DFT results

* O_As at the interface of Al(001) with As-terminated GaAs(001), 1.56·10¹⁴ at./cm²: hybrid DFT (HSE06) (remark: a nearly equal site gives another shift; an idealized interface; the same calculation in r2SCAN failed its lab check on Si and Ge) energy relative to the main interface site (in place of As, in the interior of GaAs) 1.34 eV, energy relative to the main interface site (in place of As, in the third atomic layer of GaAs) 0.93 eV, energy relative to the main interface site (in place of As, in the first atomic layer of GaAs) 0.00 eV
* Ge_Si substitutional impurity at the Er3Si5(0001)∥Si(111) interface, 1.3·10¹⁴ at./cm²: hybrid DFT (HSE06) (remark: an idealized interface; the same calculation in r2SCAN failed its lab check) energy relative to the main interface site (in place of Si, in the interior of Si) 0.14 eV, energy relative to the main interface site (in place of Si, in the third atomic layer of Si) 0.15 eV, energy relative to the main interface site (in place of Si, in the first atomic layer of Si) 0.00 eV, energy relative to the main interface site (in place of Si, in the second atomic layer of Er3Si5) 0.00 eV, energy relative to the main interface site (in place of Si, in the interior of Er3Si5) 0.00 eV
* CoSi2(110) contact to Si(110) with boron substituted for silicon at the interface, 1.59·10¹⁴ at./cm²: hybrid DFT (HSE06) (remark: another sort of site lies lower; the contact is strongly strained; an idealized interface; the same calculation in r2SCAN failed its lab check) energy relative to the main interface site (in place of Si, in the interior of Si) 0.74 eV, energy relative to the main interface site (in place of Si, in the third atomic layer of Si) 0.25 eV, energy relative to the main interface site (in place of Si, in the second atomic layer of Si) 0.00 eV, energy relative to the main interface site (in place of Si, in the first atomic layer of Si) 0.11 eV, energy relative to the main interface site (in place of Si, in the interior of CoSi2) 1.43 eV
* interfacial S_Ge or S_Si defect in the Si0.5Ge0.5/Si(111) heterostructure, 1.95·10¹⁴ at./cm²: DFT (r2SCAN) (remark: the alloy is an ordered stand-in) energy relative to the main interface site (in place of Si, in the interior of Si) 0.07 eV, energy relative to the main interface site (in place of Si, in the sixth atomic layer of Si) 0.07 eV, energy relative to the main interface site (in place of Si, in the third atomic layer of Si) 0.07 eV, energy relative to the main interface site (in place of Si, in the second atomic layer of Si) 0.00 eV, energy relative to the main interface site (in place of Si, in the first atomic layer of Si) 0.10 eV, energy relative to the main interface site (in place of Si, in the interior of Si0.5Ge0.5) 0.17 eV
* Al-for-Ga/In substitution at the TiN(001)/In0.5Ga0.5As(001) heterointerface, 1.44·10¹⁴ at./cm²: hybrid DFT (HSE06) (remark: an idealized interface; the same calculation in r2SCAN failed its lab check on Si and Ge) energy relative to the main interface site (in place of Ga, in the interior of In0.5Ga0.5As) 0.09 eV, energy relative to the main interface site (in place of In, in the fourth atomic layer of In0.5Ga0.5As) 0.00 eV, energy relative to the main interface site (in place of Ga, in the fourth atomic layer of In0.5Ga0.5As) 0.10 eV
* C in place of Si at the interface of Ti5Si3(10-11) on Si(001), 1.69×10¹⁴ per cm²: DFT (r2SCAN) (remark: another sort of site lies lower; the contact is strongly strained; a lone dopant may differ; an idealized interface; this method failed its lab check) energy relative to the main interface site (in place of Si, in the interior of Ti5Si3) 1.10 eV, energy relative to the main interface site (as an interstitial, in the interior of Ti5Si3) -2.26 eV
* In_Ge substitutional impurity at the NiGe(212)∥Ge(001) interface, 1.55·10¹⁴ at./cm²: hybrid DFT (HSE06) (remark: the contact is strongly strained; an idealized interface; the same calculation in r2SCAN failed its lab check) energy relative to the main interface site (in place of Ge, in the interior of Ge) 1.07 eV, energy relative to the main interface site (in place of Ge, in the third atomic layer of Ge) 0.44 eV, energy relative to the main interface site (in place of Ge, in the first atomic layer of Ge) 0.06 eV, energy relative to the main interface site (in place of Ge, in the third atomic layer of NiGe) 0.00 eV, energy relative to the main interface site (in place of Ge, in the interior of NiGe) 0.47 eV
* Si(111)/NiSi2(111) heterointerface of type B with S atoms occupying Si sites, 1.95·10¹⁴ at./cm²: DFT (r2SCAN) (remark: a lone dopant may differ; an idealized interface; this method failed its lab check) energy relative to the main interface site (in place of Si, in the interior of NiSi2) 1.16 eV
* Co occupying the Ti site at the junction of C49 TiSi2(131) with Si(111), 1.3·10¹⁴ at./cm²: hybrid DFT (HSE06) (remark: another sort of site lies lower; a nearly equal site gives another shift; an idealized interface; the same calculation in r2SCAN failed its lab check) energy relative to the main interface site (in place of Ti, in the first atomic layer of C49-TiSi2) 0.00 eV, energy relative to the main interface site (as an interstitial, in the interface) -0.62 eV, energy relative to the main interface site (in place of Ti, in the interior of C49-TiSi2) 1.45 eV
* carbon occupying germanium or silicon sites at the interface of silicon grown on (001)-oriented Si0.75Ge0.25, 1.66·10¹⁴ at./cm²: hybrid DFT (HSE06) (remark: the alloy is an ordered stand-in) energy relative to the main interface site (in place of Ge, in the interior of Si0.75Ge0.25) 0.08 eV, energy relative to the main interface site (in place of Si, in the first atomic layer of Si) 0.04 eV, energy relative to the main interface site (in place of Si, in the second atomic layer of Si) 0.00 eV, energy relative to the main interface site (in place of Si, in the interior of Si) 0.04 eV
* C in place of Si at the interface of WSi2(110) on Si(111), 1.95×10¹⁴ per cm²: DFT (r2SCAN) (remark: the contact is strongly strained; a lone dopant may differ; an idealized interface; this method failed its lab check) energy relative to the main interface site (in place of Si, in the interior of WSi2) 3.08 eV
* Sn_Si substitutional impurity at the Ti5Si3(0001)∥Si(111) interface, 1.95·10¹⁴ at./cm²: DFT (r2SCAN) (remark: another sort of site lies lower; the contact is strongly strained; a lone dopant may differ; an idealized interface; this method failed its lab check) energy relative to the main interface site (in place of Si, in the interior of Si) 0.73 eV, energy relative to the main interface site (in place of Si, in the sixth atomic layer of Si) 0.68 eV, energy relative to the main interface site (in place of Si, in the third atomic layer of Si) 0.50 eV, energy relative to the main interface site (in place of Si, in the second atomic layer of Si) 0.00 eV, energy relative to the main interface site (in place of Si, in the first atomic layer of Si) 0.32 eV, energy relative to the main interface site (in place of Si, in the interior of Ti5Si3) 1.02 eV
* oxygen interstitial at the ScSi(010)/Si(001) interface, 1.69·10¹⁴ at./cm²: DFT (r2SCAN) (remark: an idealized interface; this method failed its lab check) energy relative to the main interface site (as an interstitial, in the interior of Si) 1.24 eV, energy relative to the main interface site (as an interstitial, in the interface) 0.00 eV, energy relative to the main interface site (as an interstitial, in the interior of ScSi) 0.05 eV
* Mg in place of Ga at the interface of Ag(110) on GaAs(110), 2.2×10¹⁴ per cm²: hybrid DFT (HSE06) (remark: an idealized interface; the same calculation in r2SCAN failed its lab check on Si and Ge) energy relative to the main interface site (in place of Ga, in the interior of GaAs) 0.91 eV, energy relative to the main interface site (in place of Ga, in the second atomic layer of GaAs) 0.19 eV, energy relative to the main interface site (in place of Ga, in the first atomic layer of GaAs) 0.00 eV
* substitutional Mn impurity (Al or Ga site) at the AlN/GaN(0001) interface, 2.85·10¹⁴ at./cm²: hybrid DFT (HSE06) (remark: a nearly equal site gives another shift) energy relative to the main interface site (in place of Al, in the second atomic layer of AlN) 0.00 eV, energy relative to the main interface site (in place of Al, in the interior of AlN) -0.04 eV
* PtSi(110)/Si0.5Ge0.5(111) interface with C substituted for Ge or Si, 1.25·10¹⁴ at./cm²: DFT (r2SCAN) (remark: another sort of site lies lower; an idealized interface; this method failed its lab check) energy relative to the main interface site (in place of Pt, in the interior of PtSi) 1.52 eV, energy relative to the main interface site (in place of Si, in the interior of PtSi) 3.83 eV
* N in place of Si at the interface of MoSi2(110) on Si(111), 1.95×10¹⁴ per cm²: DFT (r2SCAN) (remark: another sort of site lies lower; the contact is strongly strained; an idealized interface; this method failed its lab check) energy relative to the main interface site (as an interstitial, in the interface) -0.49 eV, energy relative to the main interface site (in place of Si, in the interface) 0.61 eV, energy relative to the main interface site (in place of Si, in the interior of MoSi2) 3.32 eV, energy relative to the main interface site (in place of Mo, in the interior of MoSi2) 3.01 eV
* CoSi2(110) contact to Si(110) with nitrogen substituted for silicon at the interface, 1.59·10¹⁴ at./cm²: hybrid DFT (HSE06) (remark: another sort of site lies lower; the contact is strongly strained; a lone dopant may differ; an idealized interface; the same calculation in r2SCAN failed its lab check) energy relative to the main interface site (in place of Si, in the interior of Si) 1.03 eV, energy relative to the main interface site (in place of Si, in the first atomic layer of Si) 0.00 eV, energy relative to the main interface site (as an interstitial, in the interface) -1.31 eV
* In_Si substitutional impurity at the WSi2(110)∥Si(001) interface, 1.12·10¹⁴ at./cm²: DFT (r2SCAN) (remark: an idealized interface; this method failed its lab check) energy relative to the main interface site (in place of Si, in the interior of Si) 1.18 eV, energy relative to the main interface site (in place of Si, in the seventh atomic layer of Si) 1.11 eV, energy relative to the main interface site (in place of Si, in the third atomic layer of Si) 0.61 eV, energy relative to the main interface site (in place of Si, in the second atomic layer of Si) 0.24 eV, energy relative to the main interface site (in place of Si, in the first atomic layer of WSi2) 0.00 eV, energy relative to the main interface site (in place of Si, in the first atomic layer of Si) 0.04 eV
* MoSi2(110)/Si(001) junction with Y replacing Mo at the interface, 1.12·10¹⁴ at./cm²: hybrid DFT (HSE06) (remark: another sort of site lies lower; an idealized interface; the same calculation in r2SCAN failed its lab check) energy relative to the main interface site (in place of Si, in the first atomic layer of MoSi2) -1.38 eV, energy relative to the main interface site (in place of Mo, in the second atomic layer of MoSi2) 0.00 eV, energy relative to the main interface site (in place of Mo, in the interior of MoSi2) 2.77 eV
* NiSi2(001) contact to Si(001) with tin substituted for silicon at the interface, 1.69·10¹⁴ at./cm²: DFT (r2SCAN) (remark: an idealized interface; this method failed its lab check) energy relative to the main interface site (in place of Si, in the interior of Si) 0.02 eV, energy relative to the main interface site (in place of Si, in the seventh atomic layer of Si) 0.00 eV, energy relative to the main interface site (in place of Si, in the third atomic layer of Si) 0.00 eV, energy relative to the main interface site (in place of Si, in the second atomic layer of Si) 0.14 eV, energy relative to the main interface site (in place of Si, in the first atomic layer of Si) 0.38 eV, energy relative to the main interface site (in place of Si, in the second atomic layer of NiSi2) 0.20 eV
* interstitial H at the SiO2/Si0.75Ge0.25(001) interface, 1.66·10¹⁴ at./cm²: DFT (r2SCAN) (remark: another sort of site lies lower; energies inside the oxide are probably several eV too high; an idealized interface; this method failed its lab check) energy relative to the main interface site (as an interstitial, in the interior of Si0.75Ge0.25) 0.42 eV, energy relative to the main interface site (in place of O, in the interface) -0.49 eV, energy relative to the main interface site (as an interstitial, in the interface) 0.00 eV, energy relative to the main interface site (as an interstitial, in the interior of SiO2) 0.98 eV, energy relative to the main interface site (in place of O, in the interior of SiO2) 0.87 eV
* Bi_Si at the C54-TiSi2(111)/Si(001) interface, 1.12·10¹⁴ at./cm²: hybrid DFT (HSE06) (remark: an idealized interface; the same calculation in r2SCAN failed its lab check) energy relative to the main interface site (in place of Si, in the interior of Si) 1.10 eV, energy relative to the main interface site (in place of Si, in the third atomic layer of Si) 0.10 eV, energy relative to the main interface site (in place of Si, in the second atomic layer of Si) 0.13 eV, energy relative to the main interface site (in place of Si, in the first atomic layer of Si) 0.00 eV, energy relative to the main interface site (in place of Si, in the interior of C54-TiSi2) 1.74 eV
* interfacial Be_Ge or Be_Si defect in the Si0.5Ge0.5/Si(110) heterostructure, 1.19·10¹⁴ at./cm²: DFT (r2SCAN) (remark: the alloy is an ordered stand-in) energy relative to the main interface site (in place of Si, in the second atomic layer of Si0.5Ge0.5) 0.00 eV, energy relative to the main interface site (in place of Ge, in the second atomic layer of Si0.5Ge0.5) 0.04 eV, energy relative to the main interface site (in place of Ge, in the interior of Si0.5Ge0.5) -0.05 eV, energy relative to the main interface site (in place of Si, in the interior of Si0.5Ge0.5) -0.08 eV
* Se replacing N at the interface between In0.25Ga0.75N and the GaN(0001) substrate, 2.85·10¹⁴ at./cm²: hybrid DFT (HSE06) energy relative to the main interface site (in place of N, in the interior of GaN) 0.49 eV, energy relative to the main interface site (in place of N, in the first atomic layer of In0.25Ga0.75N) 0.00 eV, energy relative to the main interface site (in place of N, in the interior of In0.25Ga0.75N) 0.13 eV
* C in place of Si at the interface of NiSi(101) on Si(111), 1.95×10¹⁴ per cm²: DFT (r2SCAN) (remark: another sort of site lies lower; a lone dopant may differ; an idealized interface; this method failed its lab check) energy relative to the main interface site (in place of Ni, in the second atomic layer of NiSi) -0.24 eV, energy relative to the main interface site (in place of Si, in the interior of NiSi) 2.36 eV, energy relative to the main interface site (in place of Ni, in the interior of NiSi) 1.13 eV
* B substituting for Si at the C49-TiSi2(010)/Si(001) interface, 1.69·10¹⁴ at./cm²: DFT (r2SCAN) (remark: another sort of site lies lower; the contact is strongly strained; an idealized interface; this method failed its lab check) energy relative to the main interface site (in place of Si, in the interior of C49-TiSi2) -0.46 eV
* oxygen interstitial at the NiSi(010)/Si(001) interface, 1.69·10¹⁴ at./cm²: hybrid DFT (HSE06) (remark: another sort of site lies lower; an idealized interface; the same calculation in r2SCAN failed its lab check) energy relative to the main interface site (as an interstitial, in the interior of Si) 0.39 eV, energy relative to the main interface site (as an interstitial, in the interface) 0.00 eV, energy relative to the main interface site (as an interstitial, in the interior of NiSi) 3.12 eV
* interfacial Te_Ge or Te_Si defect in the Si0.75Ge0.25/Si(001) heterostructure, 1.69·10¹⁴ at./cm²: DFT (r2SCAN) (remark: the alloy is an ordered stand-in) energy relative to the main interface site (in place of Si, in the second atomic layer of Si0.75Ge0.25) 0.04 eV, energy relative to the main interface site (in place of Ge, in the interior of Si0.75Ge0.25) 0.21 eV, energy relative to the main interface site (in place of Si, in the interior of Si0.75Ge0.25) 0.03 eV
* substitutional B impurity (Al or In site) at the In0.5Al0.5As/InP(001) interface, 1.43·10¹⁴ at./cm²: DFT (r2SCAN) energy relative to the main interface site (in place of Al, in the interior of In0.5Al0.5As) 0.24 eV
* Te in place of Si at the interface of SiO2 on Si(001), rough model, 1.69×10¹⁴ per cm²: DFT (r2SCAN) (remark: energies inside the oxide are probably several eV too high; a lone dopant may differ; an idealized interface; this method failed its lab check) energy relative to the main interface site (in place of O, in the interface) -0.07 eV, energy relative to the main interface site (in place of O, in the interior of SiO2) 0.30 eV, energy relative to the main interface site (in place of Si, in the interior of SiO2) 6.49 eV
* Al in place of Si at the interface of CoSi2(001) on Si(001), sevenfold, 1.69×10¹⁴ per cm²: DFT (r2SCAN) (remark: another sort of site lies lower; the contact is strongly strained; an idealized interface; this method failed its lab check) energy relative to the main interface site (in place of Si, in the interior of CoSi2) 0.18 eV